{"compound": "triclinic AgZn₃InS₅ (silver zinc indium sulfide)", "space_group": "P1", "system": "conduction-band electrons", "method": "r2SCAN with spin–orbit coupling", "(S²σ/τ)_max at T = 300 K [×10¹⁰ W/(m K² s)]": 1.7, "(S²σ/τ)_max at T = 600 K [×10¹⁰ W/(m K² s)]": 4.7, "(S²σ/τ)_max at T = 900 K [×10¹⁰ W/(m K² s)]": 8.2}